Compound; Symmetry; Theory; Formation energy [eV/atom]
Cs₂Rb₂Br₃I; Cmmm, No. 65; DFT-r2SCAN; -2.03
CaCu₂O₃; Cmmm, No. 65; DFT-HSE06; -1.27